Calculated properties

Crystal  Symmetry  Method  Remark  Result
Cs2H2Cl3F  Fmm2, orthorhombic  HSE06  -  calculated lowest direct bandgap 6.23 eV; bandgap calculated with spin–orbit coupling (SOC) 6.22 eV
C17H15N2O3P  P-1, triclinic  HSE06  -  calculated lowest direct bandgap 4.33 eV; bandgap calculated with spin–orbit coupling (SOC) 4.33 eV
CeTeO5  C2/c  HSE06  -  calculated lowest direct bandgap 3.10 eV; bandgap calculated with spin–orbit coupling (SOC) 2.94 eV; calculated direct gap Eg,dir with spin-orbit coupling included 3.00 eV
Ra2PuO2(PO4)2  C2/m, monoclinic  HSE06  -  calculated lowest direct bandgap 3.05 eV
NaAgGaCl5  C2/c, monoclinic  HSE06  -  calculated lowest direct bandgap 4.60 eV; bandgap calculated with spin–orbit coupling (SOC) 4.53 eV
K3MnCl6  P2_1/c, monoclinic  r2SCAN+U+rVV10  -  calculated lowest direct bandgap 0.74 eV
Ag2HgO4  I4_1/a, tetragonal  r2SCAN  -  calculated lowest direct bandgap 0.96 eV; bandgap calculated with spin–orbit coupling (SOC) 0.89 eV
CsRbBi  R3m, rhombohedral  HSE06  -  calculated lowest direct bandgap 0.65 eV; bandgap calculated with spin–orbit coupling (SOC) 0.00 eV
CdIn6Br8  R-3, rhombohedral  HSE06  -  calculated lowest direct bandgap 2.90 eV; bandgap calculated with spin–orbit coupling (SOC) 2.78 eV
Rb2Co2O3  Pnma  HSE06  -  calculated lowest direct bandgap 2.79 eV
K3NbSe4  Pnma, orthorhombic  HSE06  -  calculated lowest direct bandgap 2.66 eV; bandgap calculated with spin–orbit coupling (SOC) 2.64 eV
Ga3AlSe4  P63mc  r2SCAN+rVV10  -  calculated lowest direct bandgap 1.68 eV
Na2YIO6  P2_1/c, monoclinic  HSE06  -  calculated lowest direct bandgap 4.67 eV; bandgap calculated with spin–orbit coupling (SOC) 4.68 eV; calculated direct gap Eg,dir with spin-orbit coupling included 4.68 eV
CaTaAsO6  P-31c, trigonal  HSE06  -  calculated lowest direct bandgap 4.59 eV; bandgap calculated with spin–orbit coupling (SOC) 4.54 eV; calculated direct gap Eg,dir with spin-orbit coupling included 4.54 eV
Cs2NiPd3F12  C2/m, monoclinic  HSE06  -  calculated lowest direct bandgap 2.41 eV
Cs5Rb3Br8  R-3m  HSE06  -  calculated lowest direct bandgap 5.50 eV; bandgap calculated with spin–orbit coupling (SOC) 5.33 eV; calculated direct gap Eg,dir with spin-orbit coupling included 5.33 eV
Ce4O4S3  Pbam, orthorhombic  HSE06  -  calculated lowest direct bandgap 1.13 eV
K2Ba2US6  C2/m  HSE06  -  calculated lowest direct bandgap 2.37 eV; bandgap calculated with spin–orbit coupling (SOC) 2.15 eV; calculated direct gap Eg,dir with spin-orbit coupling included 2.17 eV
Li2CuPdCl6  P1, triclinic  HSE06  -  calculated lowest direct bandgap 2.04 eV
SrGe3Se4  Pm, monoclinic  HSE06  -  calculated lowest direct bandgap 0.89 eV; bandgap calculated with spin–orbit coupling (SOC) 0.86 eV
Rb3CeHo3Se8  R-3m, rhombohedral  HSE06  4f levels left out  calculated lowest direct bandgap 2.01 eV
Fe5(PO4)4  P-1, triclinic  HSE06  -  calculated lowest direct bandgap 1.64 eV
CuUBr6  C2  HSE06  -  calculated lowest direct bandgap 1.84 eV
Tl2Sc2PaS6  C2/m  r2SCAN+rVV10  -  calculated lowest direct bandgap 0.39 eV; bandgap calculated with spin–orbit coupling (SOC) 0.20 eV